Relaxed structures from a DFT study of the reaction H(g) + CH3* → CH2* + H2(g) (abstraction by a radical) at a surface C atom on otherwise H-covered diamond(110)

They can include metastable forms and reference structures, such as a clean host or a free molecule. Learned potentials proposed many of the starting structures, and made any amorphous part.

A slab (C97H50), relaxed in r2SCAN+rVV10 with the first 48 atoms held:
147
Lattice="10.0618 0 0 0 10.6722 0 0 0 22.5" pbc="T T F"
H 0 0.266 6
H 2.515 0.266 6
H 5.031 0.266 6
H 7.546 0.266 6
H 1.258 2.402 6
H 3.773 2.402 6
H 6.289 2.402 6
H 8.804 2.402 6
H 0 3.823 6
H 2.515 3.823 6
H 5.031 3.823 6
H 7.546 3.823 6
H 1.258 5.96 6
H 3.773 5.96 6
H 6.289 5.96 6
H 8.804 5.96 6
H 0 7.381 6
H 2.515 7.381 6
H 5.031 7.381 6
H 7.546 7.381 6
H 1.258 9.517 6
H 3.773 9.517 6
H 6.289 9.517 6
H 8.804 9.517 6
C 0 0.889 6.882
C 2.515 0.889 6.882
C 5.031 0.889 6.882
C 7.546 0.889 6.882
C 1.258 1.779 6.882
C 3.773 1.779 6.882
C 6.289 1.779 6.882
C 8.804 1.779 6.882
C 0 4.447 6.882
C 2.515 4.447 6.882
C 5.031 4.447 6.882
C 7.546 4.447 6.882
C 1.258 5.336 6.882
C 3.773 5.336 6.882
C 6.289 5.336 6.882
C 8.804 5.336 6.882
C 0 8.004 6.882
C 2.515 8.004 6.882
C 5.031 8.004 6.882
C 7.546 8.004 6.882
C 1.258 8.893 6.882
C 3.773 8.893 6.882
C 6.289 8.893 6.882
C 8.804 8.893 6.882
C 0 -0.001 8.122
C 1.258 2.67 8.124
C 3.774 2.67 8.126
C 6.288 2.67 8.126
C 8.804 2.67 8.124
C 0 3.556 8.125
C 2.516 3.557 8.125
C 5.031 3.555 8.148
C 7.546 3.557 8.125
C 1.258 6.226 8.125
C 3.775 6.224 8.126
C 6.286 6.224 8.126
C 8.804 6.226 8.125
C 0 7.113 8.124
C 2.516 7.113 8.124
C 5.031 7.112 8.127
C 7.546 7.113 8.124
C 1.257 9.786 8.122
C 3.774 9.784 8.124
C 6.288 9.784 8.124
C 8.805 9.786 8.122
C 2.515 10.67 8.123
C 5.031 10.67 8.123
C 7.547 10.67 8.123
C 0 0.891 9.383
C 2.514 0.89 9.383
C 5.031 0.89 9.381
C 7.548 0.89 9.383
C 1.257 1.774 9.384
C 3.773 1.774 9.377
C 6.289 1.773 9.377
C 8.805 1.774 9.384
C 2.516 4.448 9.386
C 7.546 4.448 9.386
C 0 4.45 9.386
C 5.031 4.456 9.443
C 1.258 5.333 9.386
C 3.772 5.335 9.395
C 6.29 5.335 9.396
C 8.804 5.333 9.386
C 0 8.008 9.383
C 2.512 8.013 9.38
C 5.031 8.007 9.389
C 7.55 8.013 9.38
C 1.256 8.894 9.381
C 3.773 8.892 9.384
C 6.289 8.892 9.384
C 8.806 8.894 9.381
C 1.256 2.684 10.614
C 3.764 2.662 10.611
C 6.297 2.662 10.611
C 8.806 2.684 10.614
C 0 3.538 10.615
C 2.515 3.532 10.611
C 7.547 3.532 10.611
C 1.258 6.249 10.614
C 8.804 6.249 10.614
C 3.757 6.257 10.611
C 6.305 6.257 10.611
C 0 7.099 10.614
C 2.509 7.111 10.606
C 5.031 7.095 10.624
C 7.553 7.112 10.606
C 1.256 9.801 10.613
C 3.773 9.801 10.615
C 6.289 9.802 10.615
C 8.805 9.801 10.613
C 0 10.654 10.614
C 2.514 10.652 10.615
C 5.031 10.655 10.614
C 7.548 10.652 10.614
C 5.031 3.515 10.725
H 0 0.578 11.53
H 2.509 0.573 11.532
H 5.031 0.58 11.53
H 7.553 0.574 11.532
H 3.726 2.035 11.503
H 6.336 2.035 11.503
H 1.256 2.088 11.53
H 8.806 2.088 11.53
H 0 4.134 11.532
H 2.511 4.129 11.526
H 7.551 4.128 11.526
H 1.265 5.656 11.532
H 3.704 5.665 11.515
H 6.358 5.665 11.515
H 8.796 5.656 11.533
H 0 7.695 11.53
H 2.508 7.707 11.523
H 5.031 7.693 11.54
H 7.554 7.707 11.522
H 1.256 9.203 11.528
H 3.774 9.205 11.531
H 6.288 9.205 11.531
H 8.806 9.203 11.528
C 5.031 4.004 12.23
H 5.031 5.061 12.449
H 4.157 3.592 12.741
H 5.905 3.592 12.741

A slab (C97H51, net moment 1 μB), relaxed in r2SCAN+rVV10 with the first 48 atoms held:
148
Lattice="10.0618 0 0 0 10.6722 0 0 0 22.5" pbc="T T F"
H 0 0.266 6
H 2.515 0.266 6
H 5.031 0.266 6
H 7.546 0.266 6
H 1.258 2.402 6
H 3.773 2.402 6
H 6.289 2.402 6
H 8.804 2.402 6
H 0 3.823 6
H 2.515 3.823 6
H 5.031 3.823 6
H 7.546 3.823 6
H 1.258 5.96 6
H 3.773 5.96 6
H 6.289 5.96 6
H 8.804 5.96 6
H 0 7.381 6
H 2.515 7.381 6
H 5.031 7.381 6
H 7.546 7.381 6
H 1.258 9.517 6
H 3.773 9.517 6
H 6.289 9.517 6
H 8.804 9.517 6
C 0 0.889 6.882
C 2.515 0.889 6.882
C 5.031 0.889 6.882
C 7.546 0.889 6.882
C 1.258 1.779 6.882
C 3.773 1.779 6.882
C 6.289 1.779 6.882
C 8.804 1.779 6.882
C 0 4.447 6.882
C 2.515 4.447 6.882
C 5.031 4.447 6.882
C 7.546 4.447 6.882
C 1.258 5.336 6.882
C 3.773 5.336 6.882
C 6.289 5.336 6.882
C 8.804 5.336 6.882
C 0 8.004 6.882
C 2.515 8.004 6.882
C 5.031 8.004 6.882
C 7.546 8.004 6.882
C 1.258 8.893 6.882
C 3.773 8.893 6.882
C 6.289 8.893 6.882
C 8.804 8.893 6.882
C 1.258 2.67 8.124
C 3.774 2.67 8.126
C 6.288 2.67 8.126
C 8.804 2.67 8.124
C 0 3.557 8.125
C 2.516 3.557 8.125
C 5.031 3.554 8.15
C 7.545 3.557 8.125
C 1.258 6.227 8.125
C 3.776 6.223 8.127
C 6.286 6.223 8.127
C 8.804 6.227 8.125
C 0 7.113 8.124
C 2.516 7.113 8.125
C 5.031 7.113 8.125
C 7.546 7.113 8.125
C 1.257 9.785 8.122
C 3.773 9.785 8.123
C 6.289 9.785 8.123
C 8.805 9.785 8.122
C 0 10.671 8.122
C 2.514 10.67 8.123
C 5.031 10.67 8.123
C 7.548 10.67 8.123
C 0 0.891 9.382
C 2.513 0.89 9.382
C 5.031 0.89 9.381
C 7.548 0.889 9.382
C 1.256 1.774 9.383
C 3.772 1.772 9.377
C 6.29 1.772 9.377
C 8.806 1.774 9.383
C 2.516 4.449 9.387
C 7.546 4.449 9.387
C 0 4.45 9.386
C 5.031 4.454 9.448
C 1.258 5.334 9.387
C 3.773 5.335 9.399
C 6.289 5.335 9.399
C 8.804 5.334 9.387
C 0 8.008 9.383
C 2.513 8.012 9.381
C 5.031 8.011 9.383
C 7.549 8.012 9.381
C 1.256 8.893 9.381
C 3.773 8.894 9.383
C 6.289 8.894 9.382
C 8.806 8.893 9.381
C 1.255 2.683 10.612
C 3.76 2.659 10.612
C 6.302 2.659 10.612
C 8.807 2.683 10.612
C 0 3.538 10.614
C 2.512 3.532 10.61
C 7.55 3.532 10.61
C 1.259 6.248 10.615
C 8.803 6.248 10.615
C 3.766 6.263 10.611
C 6.296 6.263 10.611
C 0 7.098 10.615
C 2.511 7.11 10.61
C 5.031 7.107 10.614
C 7.551 7.11 10.61
C 1.256 9.8 10.613
C 3.773 9.802 10.615
C 6.289 9.802 10.615
C 8.805 9.8 10.613
C 0 10.654 10.614
C 2.513 10.652 10.614
C 5.031 10.656 10.614
C 7.549 10.652 10.614
C 5.031 3.5 10.73
H 0 0.578 11.53
H 2.507 0.573 11.531
H 5.031 0.582 11.53
H 7.554 0.573 11.531
H 3.708 2.03 11.502
H 6.354 2.031 11.502
H 1.256 2.088 11.529
H 8.806 2.088 11.528
H 0 4.132 11.532
H 2.502 4.128 11.523
H 7.56 4.128 11.523
H 1.264 5.654 11.533
H 3.75 5.683 11.523
H 6.312 5.683 11.523
H 8.797 5.655 11.533
H 0 7.696 11.531
H 2.508 7.707 11.525
H 5.031 7.704 11.53
H 7.554 7.707 11.525
H 1.256 9.203 11.528
H 3.774 9.205 11.53
H 6.288 9.205 11.53
H 8.807 9.203 11.528
C 5.03 3.917 12.24
H 4.153 4.452 12.589
H 5.903 4.461 12.589
H 5.035 2.968 12.788
H 5.166 3.857 15.586

A slab (C97H51, net moment 1 μB), relaxed in r2SCAN+rVV10 with the first 48 atoms held:
148
Lattice="10.0618 0 0 0 10.6722 0 0 0 22.5" pbc="T T F"
H 0 0.266 6
H 2.515 0.266 6
H 5.031 0.266 6
H 7.546 0.266 6
H 1.258 2.402 6
H 3.773 2.402 6
H 6.289 2.402 6
H 8.804 2.402 6
H 0 3.823 6
H 2.515 3.823 6
H 5.031 3.823 6
H 7.546 3.823 6
H 1.258 5.96 6
H 3.773 5.96 6
H 6.289 5.96 6
H 8.804 5.96 6
H 0 7.381 6
H 2.515 7.381 6
H 5.031 7.381 6
H 7.546 7.381 6
H 1.258 9.517 6
H 3.773 9.517 6
H 6.289 9.517 6
H 8.804 9.517 6
C 0 0.889 6.882
C 2.515 0.889 6.882
C 5.031 0.889 6.882
C 7.546 0.889 6.882
C 1.258 1.779 6.882
C 3.773 1.779 6.882
C 6.289 1.779 6.882
C 8.804 1.779 6.882
C 0 4.447 6.882
C 2.515 4.447 6.882
C 5.031 4.447 6.882
C 7.546 4.447 6.882
C 1.258 5.336 6.882
C 3.773 5.336 6.882
C 6.289 5.336 6.882
C 8.804 5.336 6.882
C 0 8.004 6.882
C 2.515 8.004 6.882
C 5.031 8.004 6.882
C 7.546 8.004 6.882
C 1.258 8.893 6.882
C 3.773 8.893 6.882
C 6.289 8.893 6.882
C 8.804 8.893 6.882
C 0 -0.001 8.122
C 1.258 2.67 8.124
C 3.774 2.67 8.126
C 6.288 2.67 8.126
C 8.804 2.67 8.124
C 0 3.556 8.125
C 2.516 3.557 8.124
C 5.031 3.555 8.148
C 7.546 3.557 8.125
C 1.258 6.226 8.125
C 3.775 6.224 8.126
C 6.286 6.224 8.126
C 8.804 6.226 8.124
C 0 7.113 8.124
C 2.516 7.113 8.124
C 5.031 7.112 8.127
C 7.546 7.113 8.124
C 1.257 9.785 8.122
C 3.774 9.784 8.124
C 6.288 9.784 8.124
C 8.805 9.786 8.122
C 2.515 10.67 8.123
C 5.031 10.67 8.123
C 7.547 10.67 8.123
C 0 0.891 9.383
C 2.514 0.89 9.383
C 5.031 0.89 9.381
C 7.547 0.89 9.383
C 1.257 1.774 9.383
C 3.773 1.773 9.378
C 6.288 1.774 9.377
C 8.805 1.775 9.384
C 2.516 4.448 9.386
C 7.545 4.448 9.387
C 0 4.45 9.386
C 5.031 4.456 9.443
C 1.258 5.333 9.386
C 3.772 5.335 9.396
C 6.29 5.335 9.395
C 8.804 5.333 9.386
C 0 8.008 9.383
C 2.513 8.012 9.38
C 5.031 8.007 9.389
C 7.55 8.013 9.38
C 1.256 8.893 9.381
C 3.773 8.892 9.385
C 6.289 8.892 9.384
C 8.806 8.894 9.381
C 1.255 2.683 10.613
C 3.764 2.662 10.611
C 6.297 2.662 10.611
C 8.806 2.684 10.614
C 0 3.539 10.615
C 2.514 3.532 10.61
C 7.546 3.532 10.612
C 1.258 6.248 10.614
C 8.804 6.249 10.613
C 3.759 6.256 10.612
C 6.306 6.258 10.61
C 0 7.099 10.614
C 2.509 7.111 10.607
C 5.032 7.095 10.624
C 7.554 7.112 10.605
C 1.256 9.801 10.613
C 3.773 9.802 10.615
C 6.289 9.802 10.615
C 8.805 9.801 10.613
C 0 10.654 10.614
C 2.514 10.652 10.615
C 5.031 10.655 10.614
C 7.548 10.653 10.615
C 5.03 3.515 10.726
H 0 0.578 11.53
H 2.509 0.573 11.532
H 5.031 0.58 11.53
H 7.553 0.574 11.532
H 3.725 2.035 11.503
H 6.335 2.034 11.501
H 1.256 2.088 11.53
H 8.806 2.088 11.53
H 0 4.134 11.532
H 2.509 4.129 11.524
H 7.549 4.128 11.527
H 1.265 5.656 11.533
H 3.709 5.664 11.516
H 6.362 5.667 11.513
H 8.796 5.657 11.533
H 0 7.695 11.53
H 2.508 7.706 11.524
H 5.031 7.692 11.54
H 7.554 7.708 11.522
H 1.256 9.204 11.528
H 3.774 9.205 11.531
H 6.288 9.205 11.531
H 8.806 9.203 11.528
C 5.023 4.003 12.231
H 5.08 5.058 12.453
H 4.117 3.644 12.725
H 5.861 3.538 12.757
H 5.191 3.853 15.587

A slab (C97H49, net moment 1 μB), relaxed in r2SCAN+rVV10 with the first 48 atoms held:
146
Lattice="10.0618 0 0 0 10.6722 0 0 0 22.5" pbc="T T F"
H 0 0.266 6
H 2.515 0.266 6
H 5.031 0.266 6
H 7.546 0.266 6
H 1.258 2.402 6
H 3.773 2.402 6
H 6.289 2.402 6
H 8.804 2.402 6
H 0 3.823 6
H 2.515 3.823 6
H 5.031 3.823 6
H 7.546 3.823 6
H 1.258 5.96 6
H 3.773 5.96 6
H 6.289 5.96 6
H 8.804 5.96 6
H 0 7.381 6
H 2.515 7.381 6
H 5.031 7.381 6
H 7.546 7.381 6
H 1.258 9.517 6
H 3.773 9.517 6
H 6.289 9.517 6
H 8.804 9.517 6
C 0 0.889 6.882
C 2.515 0.889 6.882
C 5.031 0.889 6.882
C 7.546 0.889 6.882
C 1.258 1.779 6.882
C 3.773 1.779 6.882
C 6.289 1.779 6.882
C 8.804 1.779 6.882
C 0 4.447 6.882
C 2.515 4.447 6.882
C 5.031 4.447 6.882
C 7.546 4.447 6.882
C 1.258 5.336 6.882
C 3.773 5.336 6.882
C 6.289 5.336 6.882
C 8.804 5.336 6.882
C 0 8.004 6.882
C 2.515 8.004 6.882
C 5.031 8.004 6.882
C 7.546 8.004 6.882
C 1.258 8.893 6.882
C 3.773 8.893 6.882
C 6.289 8.893 6.882
C 8.804 8.893 6.882
C 1.258 2.67 8.124
C 3.773 2.67 8.126
C 6.288 2.67 8.126
C 8.804 2.669 8.124
C 0 3.556 8.125
C 2.516 3.557 8.124
C 5.031 3.555 8.143
C 7.546 3.557 8.124
C 1.258 6.227 8.125
C 3.775 6.225 8.126
C 6.287 6.225 8.126
C 8.804 6.227 8.125
C 0 7.113 8.125
C 2.516 7.113 8.125
C 5.031 7.113 8.125
C 7.546 7.113 8.125
C 1.257 9.784 8.123
C 3.773 9.785 8.124
C 6.289 9.785 8.124
C 8.805 9.785 8.123
C 0 10.671 8.123
C 2.515 10.67 8.123
C 5.031 10.671 8.124
C 7.547 10.67 8.123
C 0 0.891 9.383
C 2.514 0.89 9.384
C 5.031 0.891 9.383
C 7.548 0.89 9.384
C 1.257 1.774 9.383
C 3.773 1.774 9.38
C 6.289 1.774 9.38
C 8.805 1.774 9.383
C 0 4.45 9.386
C 2.516 4.449 9.385
C 7.546 4.449 9.386
C 5.031 4.455 9.424
C 1.258 5.334 9.386
C 3.773 5.334 9.395
C 6.288 5.334 9.396
C 8.804 5.334 9.386
C 0 8.007 9.384
C 2.514 8.01 9.383
C 5.031 8.011 9.383
C 7.548 8.01 9.383
C 1.257 8.892 9.383
C 3.773 8.893 9.384
C 6.289 8.893 9.384
C 8.805 8.892 9.383
C 1.255 2.684 10.613
C 3.76 2.666 10.615
C 6.302 2.666 10.616
C 8.807 2.683 10.613
C 0 3.538 10.615
C 2.511 3.535 10.61
C 7.55 3.535 10.611
C 1.258 6.246 10.616
C 8.803 6.246 10.616
C 3.769 6.257 10.612
C 6.293 6.257 10.612
C 0 7.098 10.616
C 2.513 7.104 10.614
C 5.031 7.104 10.613
C 7.549 7.105 10.614
C 1.257 9.8 10.614
C 3.773 9.802 10.616
C 6.289 9.802 10.616
C 8.805 9.8 10.614
C 0 10.653 10.615
C 2.514 10.653 10.615
C 5.031 10.656 10.616
C 7.548 10.653 10.615
C 5.031 3.519 10.71
H 0 0.578 11.531
H 2.51 0.574 11.532
H 5.031 0.581 11.531
H 7.552 0.574 11.532
H 3.729 2.049 11.515
H 6.334 2.049 11.516
H 1.257 2.088 11.529
H 8.805 2.088 11.529
H 0 4.133 11.532
H 2.499 4.135 11.521
H 7.563 4.135 11.522
H 1.261 5.651 11.533
H 3.778 5.666 11.528
H 6.285 5.667 11.528
H 8.8 5.652 11.534
H 0 7.694 11.531
H 2.511 7.701 11.53
H 5.03 7.7 11.53
H 7.551 7.702 11.529
H 1.257 9.204 11.53
H 3.774 9.205 11.531
H 6.288 9.205 11.531
H 8.805 9.203 11.53
C 5.03 4.06 12.114
H 4.117 4.056 12.697
H 5.946 4.077 12.692
